First-principles data

Q: What does LDA against the same mixture relaxed again give for Hf2W3Tc2Zn in P4/mmm (compare: mixture)?
A: The formation energy with respect to competing phases (LDA) is 81 meV/atom.

Q: What does r2SCAN+rVV10 give for ScIn3Se6 in Pmm2?
A: The ρ$_{calc}$ is 5.36 g/cm^3, the formation energy ΔE$_{cp}$ relative to the most competing phases is 11 meV/atom and the cohesive energy E$_{c}$ is 3.83 eV per atom.

Q: What does HSE06 with spin-orbit coupling give for Pb$_{2}$AsI in R$\bar{3}$m, rhombohedral?
A: The spin–orbit lowering of the HSE06 gap E$_{g}$ is 0.00 eV and the E$_{g}$ (HSE06, no SOC) is 0.00 eV.

Q: What does r2SCAN give for Fe$_{9}$C$_{2}$ in P321, trigonal?
A: The net magnetic moment μ is 2.07 μB/atom.

Q: What does r2SCAN+rVV10 give for HfSn$_{2}$O$_{6}$ in Pbcn, orthorhombic?
A: The volume is 12.1 Å3/atom.

Q: What does r2SCAN give for a (112)-oriented surface of ZrIr$_{4}$Zn in P4/mmm, tetragonal?
A: The surface energy σ is 2.48 J/m².

Q: What does r2SCAN give for a (20$\bar{2}$3)-oriented surface of AgCrS$_{2}$ in P6$_{3}$mc, hexagonal (remark: perhaps lowered by a distortion)?
A: The surface energy σ is 0.72 J/m².

Q: What does r2SCAN give for Nb$_{7}$C$_{2}$ in C2/m, monoclinic (no spin)?
A: The ρ$_{calc}$ is 8.03 g/cm^3, the cohesive energy E$_{c}$ is 7.05 eV per atom and the Fermi-level density of states is 0.641 per eV per atom.

Task: estimate the r2SCAN+rVV10 result for BeAl$_{2}$Ge$_{2}$As$_{4}$ in R$\bar{3}$m, rhombohedral.
Answer: heat of formation -0.06 eV per atom

Q: What does r2SCAN give for MnScN$_{2}$ in P2$_{1}$/c, monoclinic?
A: The ρ$_{calc}$ is 5.04 g/cm^3, the formation energy ΔE$_{cp}$ relative to the most competing phases is 19 meV/atom, the cohesive energy E$_{c}$ is 5.57 eV per atom and the Fermi-level density of states is 0.04 per eV per atom.

Q: What does r2SCAN+U give for güggenite (Cu$_{2}$MgO$_{3}$)?
A: The spin-spiral energy gain over the lowest collinear state is 0.0 meV per magnetic atom, the spin-spiral rotation angle per unit length is 0 ° per nm, the canting angle from collinear alignment of the spin spiral's closest spins that rotate relative to each other is 0.00 degrees and the share of the cost of twisting the spins removed by exchange frustration is 0.00 %.

Q: What does r2SCAN+rVV10 give for In$_{3}$As$_{5}$F$_{12}$ in P6$_{3}$mc, hexagonal?
A: The net magnetic moment μ is 0.00 μB/atom.